DFT results

DFT-r2SCAN gives CsYIn2Cl6 in R3 an effective mass of electrons of 1.15 m_e.
DFT (LDA) gives SrPbSe2 in P4/mmm, tetragonal an effective mass of electrons of 0.12 m_e.
DFT-r2SCAN predicts that TiSi3C4 in R3m, rhombohedral has an effective mass of electrons of 0.87 m_e.
DFT-r2SCAN predicts that Rb2HfCl4Br2 in I4/m (remark: doubtful) has an effective mass of electrons of 1.90 m_e.
DFT-r2SCAN predicts that Cd2Zn5S7 in R3m has an effective mass of electrons of 0.19 m_e.
DFT-r2SCAN gives MgPbSSe in R3m an effective mass of electrons of 0.30 m_e.
DFT-HSE06 predicts that As2SiO5 in Cmc21, orthorhombic has an effective mass of electrons of 0.76 m_e.
DFT-PBEsol gives CdAg2SnS4 in I-4 (remark: doubtful: the gap is so narrow that the bands may be inverted) an effective mass of electrons of 0.06 m_e.